First-principles data

amorphous HfO2 on amorphous InGaZn4O7, Zn atom (bonded to 5 O at 1.97 to 2.30 Å; 6.1 Å into the amorphous InGaZn4O7 from the interface) in a stack
functional: HSE06 ΔSCF
remark: atoms' shifts narrowly missed their lab check; one small model of the interface
Zn 2p CLS vs. mean BE inside a-InGaZn₄O₇: -0.47 eV

free-standing cubic (P4̄3m) ZrO₂(111) slab with 5 cation layers, at -6% biaxial strain, bare, held to its symmetry
functional: r²SCAN+rVV10
remark: not checked against measurements; keeps its phase only while its symmetry is held
polar displacement in the middle of the film as a fraction of the bulk value, along the bulk displacement direction: 10 %

gas-phase abstraction Si(CH3)3(N(CH3)2) + H → Si(CH2)(CH3)2(N(CH3)2) + H2
functional: CCSD(T)//ωB97X-D3(BJ)
reaction enthalpy ΔHr (298 K): -13.7 kJ/mol

amorphous Al2SiO5, reaction Al-O + HF → Al-F + H-O of one molecule with one Al-O bond, at one 1.8 Å bond picked as typical, with the attacked Al bonded to 4 O, and the leaving O to 1 Si and 2 Al at angles of 92° and 138° to the bond
functional: rev-vdW-DF2 on r²SCAN+rVV10 geometries
remark: not checked against measurements; a learned potential made the glass; other bonds change too; the search is unsure in glasses with a metal
pre-reactive complex energy relative to the separated reactants (free molecule and empty glass): 0.88 eV

a free-standing (010) film of 5 cation layers cut from antipolar orthorhombic (Pbca) HfO2, indexed on a 10.0 × 5.2 × 5.0 Å cell, bare
functional: r²SCAN+rVV10
remark: not checked against measurements; the k-mesh can miss a band edge
χ (bulk CBM, two-surface average): 4.37 eV

h-BN (monolayer, free-standing), defect: Ge_B
functional: HSE
remark: such sites, shapes and spins missed their lab check
N_↑ − N_↓ (q = -1): 0.0 μB
shortest Ge–N bond length, charge state -1: 1.92 Å
Bader charge on Ge (q = -1): 1.14 e

electron-induced loss of a singly charged oxygen cation from gas-phase Ta(O)H leaving neutral TaH and 2 free electrons
functional: ωB97M-V//ωB97X-D3(BJ)
remark: not checked against measurements; includes a large, rough spin-orbit shift; a ground state's spin is unsure
reaction threshold energy from thermochemistry at 0 K: 21.58 eV

Co in the symmetric tilt Σ3(112)/[11̄0] GB of fcc Cu, solute coverage of one atom per 0.63 nm²
functional: r²SCAN
remark: not checked against measurements
surface binding energy of the solute relative to a substitutional site in bulk Cu, negative for binding, at the most stable site on either fracture surface: 0.01 eV